DFT results

Crystal  Symmetry  Case  Theory  Remark  Result
anatase TiO2(001) surface hydroxylated with 4.7 singly coordinated (terminal) OH per nm²  -  reaction O-H* + ZnEt2 → O-ZnEt* + C2H6 (first ligand exchange), A = 1.28 nm² per surface cell  r2SCAN+rVV10  not checked against measurements  adsorption energy before reaction (negative if bound) -0.73 eV; reaction energy (from the separated reactants to the separated products) -1.85 eV; reaction energy (from the separated reactants to the adsorbed products, before desorption) -2.11 eV; desorption energy of the gaseous product 0.26 eV
zirconium dioxide  Pca21  point defect Mn_i  HSE06  this charge state isn't settled  distance from the Mn atom to its nearest neighbour, O (charge +5) 1.84 Å; distance from the Mn atom to its nearest neighbour, O (charge +4) 1.85 Å; distance from the Mn atom to its nearest neighbour, O (charge +3) 1.83 Å; distance from the Mn atom to its nearest neighbour, O (charge +2) 1.94 Å; distance from the Mn atom to its nearest neighbour, O (charge +1) 1.91 Å; distance from the Mn atom to its nearest neighbour, O (charge 0) 1.91 Å
β-Si3N4  P63/m  vacancy of N next to a vacancy of Si, on the N site with 3 Si neighbours at a mean 1.74 Å, net spin 0 μB at charge -1 and 1 μB at charge -2, in a metastable form at charge -2  r²SCAN  one charge is never the lowest (negative U); one vibration describes it poorly; from an extrapolated curve; such values missed their lab check  Huang Rhys factor (charge -1, from the geometry of charge -2) 18
diamond cubic Si  Fd-3m  In on Si's site next to interstitial Fe, charge +1, spin 2, about Cs symmetry, nucleus: Si with 4 Si at 2.34 to 2.35 Å, 4.83 Å from the atom with the most spin  DD-PBE0 on HSE06 geometries  the isotropic part lacks core polarization  isotropic ²⁹Si hyperfine coupling a -1.54 MHz; axial ²⁹Si hyperfine coupling b (A∥ = a + 2b) -1.35 MHz
the aqueous reaction H2O + [Si(OH)3(OAl(OH)3)]⁻ → Si(OH)4 + [Al(OH)4]⁻  -  undissociated molecules at 1 mol/L in pure water, no explicit solvent  LC-ωPBE-D3(BJ)/SMD//B3LYP-D4  checked against only a few measurements  Gibbs energy of reaction at 25 °C 24.9 kJ/mol
a-InGaZnO4 cooled at a rate of 3 × 10¹² K/s  -  O atom (bonded to 3 Ga; 3.00 Å from the defect) at an O vacancy holding one H (charge -1; as H on metal; the missing O was bonded to 3 In; nearest metals In at 1.6 Å, In at 2.1 Å, In at 2.2 Å, Ga at 2.9 Å and Ga at 3.5 Å)  r²SCAN  not checked against measurements; a learned potential made the glass; metals trap two of the electrons, and in HSE06 such forms are almost never as stable as charge +1; without the cell's charged background, about 0.2 eV higher per unit of positive charge; with the core hole its sign may differ  initial-state O 1s binding-energy shift (relative to its element's mean in the defect-free film) 0.01 eV; initial-state O 1s binding-energy shift (relative to the same atom without the defect) 0.18 eV
Cu substituting for one Al atom in the top layer of Al/Rh-terminated RhAl(110)  -  -  RPBE on rescaled rev-vdW-DF2 geometries  the same calculation in rev-vdW-DF2 missed its lab check on pure metals  substitution energy (Cu taken from solid Cu, Al returned to solid Al) 1.72 eV; segregation energy (from the like site 4.3 Å deep, negative if this site is favored) -0.05 eV
the reaction Co(CO)(NO)* → Co(CO)* + NO* on Co(0001)  -  -  r2SCAN+rVV10//rev-vdW-DF2  the same calculation in rev-vdW-DF2 missed its lab check; a ligand is bound by another atom than usual  activation barrier from the adsorbed reactant 0.36 eV
interstitial H in amorphous In-Zn oxide (In:Zn = 1:1)  -  mean over sites  DD-PBE0  a learned potential made the glass; not checked against measurements  lowest single-hop barrier (charge +1, the proton moves to another O) 0.71 eV
a-SiO2 (4.1 OH/nm²)  -  reaction [C4H7O2]* + Hf(NMe2)4 → NMe2* + [C4H7O2]Hf(NMe2)3 (Hf(NMe2)4 = tetrakis(dimethylamido)hafnium) at a full inhibitor layer of butanoic acid (bound by nPrCOOH + OH* → C4H7O2* + H2O; 3.4 per nm²), less one molecule per cell,, surface cell area 1.45 nm², p = 10 Pa  transition-state theory on ωB97M-V//r2SCAN+rVV10  not checked against measurements; a higher saddle may lie on the way; an unconfirmed saddle; one patch of a glass that a learned potential made; the by-product is still bonded; the slab has a lower form; with estimated vibrations  log10 of the net rate per site in s⁻¹, ignoring competing reactions (150 °C) -6.9; log10 of the net rate per site in s⁻¹, ignoring competing reactions (250 °C) -6.6; log10 of the net rate per site in s⁻¹, ignoring competing reactions (350 °C) -6.4
breakdown of CH3C(C)C(CC)CHCHCC already adsorbed on ruthenium (0001) into CH3C(C)C(C)CHCHCC* and adsorbed C  -  -  r2SCAN+rVV10//rev-vdW-DF2  not checked against measurements  reaction energy (each species adsorbed separately) -0.59 eV
surface reaction CH3NH2_ads → CH3_ads + NH2_ads at the Al-terminated (001) surface of θ-CuAl2  -  -  RPBE//rev-vdW-DF2  not checked against measurements  reaction energy (each species adsorbed separately) -0.95 eV